Computed values

Calculations on a surface O atom (bonded to H and Hf, and to Ge of the adsorbate; 0.2 Å above the adsorbate-free surface's top heavy atom) beside intact adsorbed GeCl4 on hydroxylated monoclinic HfO2 (-111) facet with 2.3 terminal OH and 2.3 μ-OH groups per nm² (coverage 0.76 per nm²) with r2SCAN on r2SCAN+rVV10 geometries (remark: at best metastable, as a reacted form is lower) yield a Bader charge on O in the ground state of -1.28 e and a net Bader charge of the core-ionized oxygen atom, core-hole charge included of -0.86 e.

Calculations on an Al atom (in CH3AlCl; bonded to C and Cl, and to 2 Cl of the surface) of reacted AlMe2Cl (split into CH3AlCl2 (with Cl from the slab, on Cl) and CH3 (on Si)) on α-cristobalite SiO2(101) slab with a surface Cl density of 4.9 atoms/nm² (coverage 0.61 per nm²) with r2SCAN on r2SCAN+rVV10 geometries (remark: other products may be lower) yield a Bader charge on Al in the ground state of 2.32 e, a net Bader charge of the core-ionized aluminum atom, core-hole charge included of 2.40 e and a gain in QTAIM electron population of the adsorbate due to the core hole (exaggerates the charge transfer) of 0.38.